DFT results

tetragonal SrTiO3 (space group I4/mcm, #140), V_O–V_Sr, charge +1, spin 1/2, on the O site with 4 Sr and 2 Ti at a mean 2.49 Å, about C1 symmetry, nucleus: Sr with 11 O at 2.58 to 2.82 Å, 2.58 Å from the atom with the most spin
functional: HSE06
remark: this charge is never the stable one; some of the distortion may be the host's own
electric quadrupole coupling constant of strontium-87: -21.9 MHz
asymmetry parameter η: 0.62
atomic spin population (Voronoi partitioning): -0.004 electrons
site-projected net spin of s character (PAW sphere): -0.004 electrons
N_d↑ − N_d↓ in the atom's PAW sphere: -0.003 electrons